{"compound": "Al2PN", "space_group": "Cm", "system": "O substituting for P (site 1 of 2), 1 in 9", "method": "mBJ", "total spin magnetic moment of the cell [μB]": 1, "largest on-site spin moment [μB]": 0.118}
{"compound": "V5Ga3", "space_group": "Fmmm", "system": "neutral missing gallium atom (10-fold site), supercell size: 32 atoms, chemical potential limit: V-rich", "method": "r²SCAN", "defect formation enthalpy ΔHf [eV]": 3.1}
{"compound": "CaLa2RhS5O", "space_group": "P1", "method": "GGA-PBEsol", "remark": "doubtful: the cell and its end members may not have kept one structure", "E_mix (ref. CaLa2RhO6 and CaLa2RhS6, both R-3) [meV per atom]": -53.00}
{"compound": "IrGa2O6", "space_group": "Pnnm", "system": "(010) surface, 10.3 Å film", "method": "r2SCAN+D3(BJ)", "vacuum work function [eV]": 6.9}
{"compound": "zinc-blende HgSe", "space_group": "F-43m", "system": "Tl substituting for Hg, 1 in 16", "method": "HSE", "calculated largest energy gap near the Fermi level [eV]": 0.215, "calculated highest occupied to lowest unoccupied eigenvalue gap [eV]": 0.000, "lab value": "undoped HgSe (F-43m): band gap = 0.0 eV (zero-gap material)"}
{"compound": "Ag10Au2AlSn3", "space_group": "P4mm", "system": "mid pair", "method": "WC", "remark": "doubtful", "electronic DOS in a window of about ±0.4 eV centered on the Fermi energy [states/eV per atom]": 0.283}
{"compound": "(0 1 0)-oriented CeCrS3 surface", "space_group": "Pnma", "system": "7.4-Å-thick slab", "method": "MS0", "magnetization M [μB per atom]": 0.8}
{"compound": "Sc2Co3Cu3Au", "space_group": "Cm", "method": "GGA-PBEsol", "magnetization M [μB per atom]": 0.3}
{"compound": "Sc3S4", "space_group": "P-1", "system": "chlorine substituting for sulfur (4-fold site), on 1 of 16 sublattice sites", "method": "HSE", "ΔE_sub [eV]": 0.5}
{"compound": "SrPt3", "space_group": "R-3m", "system": "neutral Sr vacancy (16-fold site), 36-atom cell", "method": "r2SCAN+D3(BJ)-ATM", "electronic DOS in a window of about ±0.4 eV centered on the Fermi energy [states/eV per atom]": 0.539}
{"compound": "(1 1 0)-oriented AuAl surface", "space_group": "P4/nmm", "system": "10.0-Å-thick slab", "method": "LDA", "remark": "doubtful: it includes the strain energy of another functional's geometry", "specific surface energy [J/m²]": 0.8}
{"compound": "(1 0 0)-oriented PdAg3 surface", "space_group": "Pmmn", "system": "7.0-Å-thick slab", "method": "r2SCAN+SOC", "remark": "doubtful", "electronic DOS in a window of about ±0.2 eV centered on the Fermi energy [states/eV per atom]": 0.310}
{"compound": "Mg2SiO4", "space_group": "P-3m1", "system": "Pt substituting for Mg (site 2 of 2), 12.5% Pt", "method": "HSEsol", "calculated largest energy gap near the Fermi level [eV]": 2.793, "calculated highest occupied to lowest unoccupied eigenvalue gap [eV]": 2.793, "total spin magnetic moment of the cell [μB]": 2, "largest on-site spin moment [μB]": 1.332, "lab value": "undoped Mg2SiO4 (forsterite, Pnma): band gap = 8.8 eV"}
{"compound": "Sr3Ag2In9", "space_group": "C2/m", "system": "neutral H interstitial, 28-atom cell", "method": "r²SCAN", "electronic DOS in a window of about ±0.4 eV centered on the Fermi energy [states/eV per atom]": 0.265}
{"compound": "orthorhombic InS", "method": "DD-r2SCANH", "calculated largest energy gap near the Fermi level [eV]": 1.761, "calculated highest occupied to lowest unoccupied eigenvalue gap [eV]": 1.761, "lab value": "band gap = 2.07 eV (β, orthorhombic, indirect)"}
{"compound": "(10-10)-oriented D019 Fe3Ga surface", "system": "13.2-Å-thick slab", "method": "GAM", "electronic DOS in a window of about ±0.2 eV centered on the Fermi energy [states/eV per atom]": 0.797, "degree of spin polarisation around EF [%]": -52.75, "largest on-site spin moment [μB]": 2.725}